DFT results

| crystal | case | method | remark | defect-induced increase in the s-electron population of the atom's sphere |
|---|---|---|---|---|
| InGaZnO<sub>4</sub> quenched into the amorphous state at 270 K ps⁻¹ | In atom (with a share of the trapped electrons; neighbours O at 2.13, 2.21, 2.25, 2.55 and 2.56 Å; nearest metal Ga at 2.62 Å; 2.05 Å from the defect) at an O vacancy holding one H (charge -1; as H on metal; the missing O was bonded to 1 In, 1 Ga and 2 Zn; nearest metals Zn at 1.8 Å, In at 2.0 Å, Ga at 2.2 Å, Zn at 2.3 Å and In at 3.4 Å) | DFT (r2SCAN) | a learned potential made the glass; it may ionize in a larger cell; metals trap two of the electrons, and in HSE06 such forms are almost never as stable as charge +1; includes a lasting rearrangement of the glass | 0.16 |